With DD-r²SCAN, we obtain for Ga on Hf's site next to a vacancy of O in HfZrO4 [Pc] (on the O site with 2 Hf + 1 Zr neighbours at a mean 2.11 Å, net spin 0 μB at charge +1 and 1 μB at charge 0, in a metastable form at charge +1) (remark: one charge is never the lowest (negative U)) a transition level above valence band (+1/0) of 4.47 eV and a transition level below conduction band (+1/0) of 1.86 eV.
With TASK, we obtain for an N vacancy with added H and F near the interface of Si3N4 on the polar faces of GaN (in the GaN, 1.4 Å away from interface 1 with Si<sub>3</sub>N<sub>4</sub>, gallium face (0001)) (remark: one site in one model; the same calculation in HSE06 missed its lab check) a transition level above valence band of GaN (+3/+1) of 1.74 eV.
Calculations on Sr substituting for La adjacent to Hf substituting for Al (SrLa–HfAl) in rhombohedral perovskite LaAlO<sub>3</sub> (ground-state configuration in each charge state) with HSE06 (remark: not checked against measurements) yield a transition level above valence band (+2/+1) of 0.04 eV.
With DD-r²SCAN, we obtain for Se on a lattice site adjacent to In on a lattice site (SeSi–InSi) in diamond cubic Si (net magnetization 0 μB (q = +1), 1 μB (q = 0)) (remark: such values missed their lab check) a vertical emission energy if radiative (electron capture at charge +1) of 0.22 eV, a vertical photoionization energy (electron release from charge 0) of 0.33 eV, a vertical emission energy if radiative (hole capture at charge 0) of 0.82 eV and a vertical photoionization energy (hole release from charge +1) of 0.93 eV.
Calculations on As on Ga's site with added H near the interface of Al2O3 on cation-terminated In0.5Ga0.5As(001) (9.3 Å into In<sub>0.5</sub>Ga<sub>0.5</sub>As from its cation-terminated (001) underside, which forms interface 2 with Al<sub>2</sub>O<sub>3</sub>) with HISS (remark: one site in one model; the passivant doesn't stay bonded at the defect; not checked against measurements) yield a binding energy (positive if bound) relative to a free H atom (charge +1 before and after) of 2.19 eV, a binding energy (positive if bound) relative to a free H atom (Fermi level at the VBM of In0.5Ga0.5As) of 1.91 eV, a binding energy (positive if bound) relative to a free H atom (Fermi level at mid-gap of In0.5Ga0.5As) of 2.19 eV and a binding energy (positive if bound) relative to a free H atom (Fermi level at the CBM of In0.5Ga0.5As) of 1.97 eV.
With rev-vdW-DF2, we obtain for the reaction Ru(Me-amd)2(CO)2* → Ru(CH3NC(CH3)NCH2)(Me-amd)(CO)2* + H* on Ru(0001) precovered with 5.0 O per nm² (1.59 nm² cell, Me-amd: N,N'-dimethylacetamidinate) (remark: this method missed its lab check on clean surfaces' barriers) an activation barrier from the adsorbed reactant of 0.46 eV, an energy of the transition state relative to the gas-phase reactant of -3.37 eV and an energy of the transition state less that on the clean surface, both relative to the gas of 0.94 eV.
With r²SCAN ΔSCF on r²SCAN+rVV10 geometries, we obtain for a C atom (in C4H10BO2; bonded to 2 H, O and C; one of 2 alike) of the adsorbed product of the step O-H* + B(OEt)3 → O-B(OEt)2* + EtOH on (101) face of alpha-cristobalite SiO<sub>2</sub> carrying 4.9 hydroxyls per square nanometre as single silanols (coverage 0.61 × 10¹⁴ cm⁻²) (remark: its lab check passed, but had no case like this; the product may have lower forms) a core-level C 1s binding energy (from the vacuum level of the adsorbate-free surface, calibrated to one measured line) of 291.92 eV.
Calculations on single Sn adatom on a free-standing pristine 1T-PtSe<sub>2</sub> monolayer with RPBE on r²SCAN+rVV10 geometries (remark: the same calculation in r2SCAN+rVV10 missed its lab check; may not be converged; at its deepest site the atom has taken the place of one Pt, which it pushed off) yield a binding energy (at its deepest site, against the free atom, positive if bound) of 1.47 eV.
With r²SCAN+rVV10, we obtain for the reaction O-H* + (O)2Si(OEt)2* → (O)3Si(OEt)* + EtOH (later ligand exchange; following O-H* + Si(OEt)4 → O-Si(OEt)3* + EtOH and then O-H* + O-Si(OEt)3* → (O)2Si(OEt)2* + EtOH; the grafted Si is bonded to two O of the surface) on hydroxylated α-Al<sub>2</sub>O<sub>3</sub>(0001) with 15.3 bridging OH per nm² (simulation cell of area 1.37 nm²) a zero-point correction to the activation barrier of -0.13 eV and a zero-point correction to the reaction energy (to the separated products) of -0.08 eV.
Calculations on IrF<sub>4</sub> on the (100) surface of iridium with rev-vdW-DF2 (remark: this method missed its lab check) yield an adsorption energy (negative if bound) of -3.02 eV and a formation energy (against Ir(s), HF(g) and H2(g)) of 1.77 eV.
Calculations on O-site vacancy in a low-density amorphous InGaZnO<sub>4</sub> model (5.24 g/cm³) (168-atom supercell, sample 3) with HSE06 (relaxed in HSE06) (remark: a learned potential made the glass; not checked against measurements; the RPA puts such levels lower in energy; corrected for the glass's own relaxation) yield a transition level below conduction band (+2/0, between each charge's most stable site) of -0.02 eV.
Calculations on a (001) superlattice of perovskite SrTiO3 and LaScO3 (1 and 1 cation planes in turn, stress-free, space group Pc) with r²SCAN+rVV10 (remark: not checked against measurements) yield a mean bond length of Sr of 2.702 Å, a shortest bond of Sr of 2.449 Å, an effective coordination number of Sr of 8.7, a largest displacement of Sr from its ideal site of 0.05 Å, a mean bond length of La of 2.569 Å and a shortest bond of La of 2.357 Å.
Calculations on a supported Cu_5 cluster on the θ-TaN(0001) surface with a complete NH layer in the next N positions (adsorption only, no surface reaction) with PBEsol (remark: the same calculation in r2SCAN+rVV10 missed its lab check; rests on an intact structure that is metastable against reacting with the surface; an idealized termination; the flat form isn't level) yield an energy of the heaped or upright form less the flat-lying form of -0.57 eV.
With ωB97M-V/SMD//B3LYP-D4, we obtain for aqueous scission of the Si-Si bond in SiF<sub>2</sub>-Si by OH⁻ together with N(CH<sub>3</sub>)<sub>4</sub>⁺ on the edge of a 10-atom silicon cage terminated with H, a cluster model of Si (100) (3 extra explicit H2O, [preassociated etchant] = 1 M, associative mechanism) (remark: this method missed its lab check; the change with temperature is unreliable; rough, as its top isn't a saddle) a Gibbs energy barrier at 80 °C (largest rise from the reactants or any minimum reached first) of 44.8 kJ/mol and a log10 of the Eyring rate per bond in s⁻¹ (80 °C, 1 mol/L of preassociated etchant) of 6.2.
Calculations on an In atom (bonded to 5 O; 3.63 Å from the defect) at an O vacancy (charge +2; the missing O was bonded to 4 In; nearest metals In at 2.2 Å, In at 2.3 Å, In at 2.4 Å, In at 2.8 Å and Zn at 3.2 Å) in amorphous oxide of In and Zn in the atomic ratio 1:1 with r2SCAN (remark: not checked against measurements; a learned potential made the glass; without the cell's charged background, about 0.2 eV higher per unit of positive charge; with the core hole its sign may differ) yield an initial-state In 1s binding-energy shift (relative to its element's mean in the defect-free film) of -0.09 eV and an initial-state In 1s binding-energy shift (relative to the same atom without the defect) of 0.13 eV.
With harmonic transition-state theory on rev-vdW-DF2, we obtain for CH<sub>2</sub>C(CH<sub>2</sub>)NH<sub>2</sub>(ads) → CH<sub>2</sub>C(CH<sub>2</sub>)NH(ads) + H(ads) on Al-terminated NiAl(100) (remark: this method missed its lab check on barriers) a log10 of the forward rate constant in s⁻¹ (200 °C) of 5.5, a log10 of the forward rate constant in s⁻¹ (300 °C) of 6.8, a log10 of the forward rate constant in s⁻¹ (400 °C) of 7.6 and a log10 of the backward rate constant in s⁻¹ (300 °C, per site at unit coverages) of -3.6.
With RPBE at r²SCAN's lattice, we obtain for Mg substituting for Zr (MgZr) in monoclinic ZrO<sub>2</sub> (charge -2, C1 symmetry, atom: the defect's Mg, with 7 O as neighbours) a single-atom (Einstein) wavenumber (stiffest axis, with all other atoms held) of 309 cm-1.
Calculations on gaseous TiPh(OMe)3⁺ (doublet, cation of: trimethoxo(phenyl)titanium) with ωB97X-D3(BJ) yield a Ti-C distance (center to ligand) of 2.290 Å, a Ti-O distance (center to ligand) of 1.745 Å, a smallest C-Ti-O angle of 105 degrees, a largest C-Ti-O angle of 106 degrees and a O-Ti-O angle of 113 degrees.
Calculations on the reaction MoCp2Cl2(g) + 5/4 HCOOH(g) → Mo(s) + 7/4 CpH(g) + 5/2 CO(g) + 2 HCl(g) with r²SCAN+rVV10//rev-vdW-DF2 (remark: this method missed its lab check, putting depositions too far uphill) yield an electronic reaction energy of 4.53 eV, a reaction free energy with each gas at 1 bar (200 °C) of 1.07 eV, a reaction free energy with each gas at 1 bar (300 °C) of 0.44 eV and a reaction free energy with each gas at 1 bar (400 °C) of -0.18 eV.
With r²SCAN+rVV10, we obtain for the etch step (*N)SiF3 + HCl(g) → *NH + SiClF3(g) (HCl breaking the last Si-N back bond; once the site has reacted with 2 HF) on amorphous Si<sub>3</sub>N<sub>4</sub> functionalized with NH<sub>2</sub> (4.3/nm²) and NH (4.3/nm²) (reaction site: Si, initial bonds to F: 1.57, 1.58 and 1.59 Å, to N: 1.68 Å, bond broken: 1.68 Å, cell area: 1.16 nm²) (remark: one patch of a glass that a learned potential made; one site of one small amorphous model; the reference surface relaxed to a lower form; the surface is metastable, as it has a lower form) a zero-point correction to the transition-state energy (relative to the separated reactants) of -0.02 eV.
With DD-r²SCAN, we obtain for an O interstitial defect adjacent to N on a lattice site (O<sub>i</sub>–N<sub>Ge</sub>) in Ge-I (net magnetization 1 μB (q = 0), 0 μB (q = -1)) (remark: from an extrapolated curve; such barriers missed their lab check, and real ones can be far lower) a Marcus capture barrier (electron capture at charge 0) of 0.00 eV, a classical capture barrier from the configuration-coordinate curves (hole capture at charge -1) of 0.00 eV and a Marcus capture barrier (hole capture at charge -1) of 0.00 eV.
Calculations on Ca diffusion by exchange with a vacancy in Ni<sub>3</sub>Si [Pm-3m, No. 221] (substitutional on the Ni site, paired with V_Ni) with PBEsol on r²SCAN geometries (remark: not checked against measurements; activation energies built on it missed their lab check) yield a migration barrier (in all three dimensions) of 2.01 eV and a top of the highest hop in which the guest moves (above the lowest guest-vacancy pair) of 2.01 eV.
Calculations on the gas-phase abstraction ScCp2Cl + CH3 → ScCp2 + CH3Cl with r²SCAN-D4//ωB97X-D3(BJ) (remark: the same calculation in ωB97M-V missed its lab check on activation energies; the saddle lies below the separated products) yield an activation enthalpy at 298 K (from separated reactants, doublet path) of 86.4 kJ/mol.
Calculations on an Al atom (bonded to 1 H at 1.64 Å and 3 O at 1.72 to 1.78 Å; bonded to the added H; 1.8 Å into the amorphous Al2O3 from the interface) at an O vacancy with added 2 H (charge +2; 0.1 Å into the amorphous Al2O3 from the interface) in a stack of amorphous Al<sub>2</sub>O<sub>3</sub>/amorphous InGa<sub>3</sub>Zn<sub>2</sub>O<sub>8</sub> heterostructure with r²SCAN ΔSCF on HSE06 geometries (remark: atoms' shifts narrowly missed their lab check; one small model of the interface; includes a wider rearrangement of the stack; the frozen core made Al's shifts 12% off in test molecules) yield a core-level Al 2p binding-energy shift (relative to the mean line inside the amorphous Al2O3 without the defect) of 0.50 eV.
With r²SCAN on r²SCAN+rVV10 geometries, we obtain for a Cl atom (bonded to Ta; Cl-Ta 2.26 Å; one of 2 alike) of intact adsorbed TaCl5 on fluorinated (-111) surface of monoclinic HfO<sub>2</sub> with 18.3 F atoms per nm² (coverage 0.76 × 10¹⁴ cm⁻²) (remark: the surface is metastable, as it has a lower form; partly dissociated, with a bond stretched by over 18%; a bond of the surface opens) a Bader charge of Cl (ground state) of -0.46 e, a Bader charge of Cl (with the core hole, counting its charge) of 0.14 e, an adsorbate's gain of Bader electrons with the core hole (which overstates the charge transfer) of 0.14 and a range of the initial-state Cl 2p3/2 shifts over the like atoms (highest less lowest) of 0.16 eV.
With RPBE//r²SCAN+rVV10, we obtain for the etch step *InF2 + F2(g) → *InF2-F + F (on 1 As and 1 In) (F2 splitting its F-F bond; once the site has reacted with 2 F2) on clean InAs(110) slab (cell area 1.57 nm²) (remark: not checked against measurements) an adsorption energy before reaction (negative if bound) of 0.03 eV and a reaction energy (from the separated reactants to the product) of -4.50 eV.
Calculations on interstitial H near the orthorhombic HfO<sub>2</sub>(100)/amorphous Al<sub>2</sub>O<sub>3</sub> interface (0.2 Å from interface 1 in a-Al<sub>2</sub>O<sub>3</sub>, bonded to 1 O for q = +1 and to 2 Al for q = -1) with r2SCAN (remark: one site in one model; a metastable level in HSE06; the H stays a proton, with its electrons on the stack's own atoms; the same calculation in HSE06 missed its lab check) yield a transition level above valence band of orthorhombic HfO2 (+1/0) of 4.57 eV.
With DD-PBE0 on HSE06 geometries, we obtain for In substituting for Sn adjacent to Al substituting for Sn (InSn–AlSn) in tetragonal rutile SnO<sub>2</sub> (charge -1, spin 1/2, about Cs symmetry, nucleus: Sn with 6 O at 2.05 to 2.07 Å, 4.83 Å from the atom with the most spin) (remark: the isotropic part lacks core polarization) an isotropic ¹¹⁹Sn hyperfine coupling a of 11.8 MHz and an axial ¹¹⁹Sn hyperfine coupling b (A∥ = a + 2b) of 0.40 MHz.
Calculations on an adsorbed Bi monomer at a type-B step (triangular microfacet) on Cu(111) with transition-state theory on RPBE with r²SCAN+rVV10's prefactor (remark: the same calculation in r2SCAN+rVV10 missed its lab check on barriers) yield a rate per path of descending the step by a hop (25 °C) of 210 s⁻¹, a rate per path of descending the step by a hop (100 °C) of 17000 s⁻¹, a rate per path of descending the step by a hop (250 °C) of 2.5e+06 s⁻¹ and a rate per path of descending the step by a hop (400 °C) of 4e+07 s⁻¹.
With CCSD(T)//ωB97X-D3(BJ), we obtain for the gas-phase dissociative ionization e⁻ + GaMe3(NCMe) → GaMe2(NCMe)⁺ + CH3 + 2 e⁻ (NCMe: acetonitrile) (remark: not checked against measurements) a thermochemical threshold energy at 0 K of 8.04 eV.
With PBEsol, we obtain for Ni<sub>2</sub>Si [Pnma, No. 62] (Co<sub>2</sub>Si prototype, b < a < c setting, pure shear stress on (010) along [100], other strains free to relax) a true shear stress (at 19.7% shear strain) of 6.45 GPa, a true shear stress (at 21% shear strain) of 6.39 GPa, a true shear stress (at 22.8% shear strain) of 6.20 GPa and a true shear stress (at 24.5% shear strain) of 5.83 GPa.
With LAK on r²SCAN geometries, we obtain for an In atom (bonded to 5 O; 3.93 Å from the defect) at an O vacancy with one H 4.0 Å away (charge -1; as H on metal; the missing O was bonded to 4 In; the metals nearest to the vacant site are In at 1.7 Å, In at 1.9 Å, In at 2.0 Å, Zn at 3.7 Å and Ga at 3.8 Å) in amorphous In-Ga-Zn oxide (In:Ga:Zn = 4:1:1) (remark: such values missed their lab check, which had only other elements; a learned potential made the glass; metals trap two of the electrons, and in HSE06 such forms are almost never as stable as charge +1) a quadrupole coupling C_Q of ¹¹⁵In of 252 MHz.